Calculated properties

| Formula | Space group | System | Functional | Remark | Surface energy γ [J/m^2] |
|---|---|---|---|---|---|
| HfMgCu<sub>2</sub>O<sub>4</sub> | #10 | (1 1 -1) surface | r²SCAN | - | 0.85 |
| VZrSrGeO | #129 | (1 0 3) surface | r²SCAN | perhaps lowered by a distortion | 1.69 |
| WMgO<sub>4</sub> | #215 | (1 1 0) surface | r²SCAN | - | 0.80 |
| GeBr<sub>2</sub> | #62 | (1 0 0) surface | r2SCAN+rVV10 | - | 0.11 |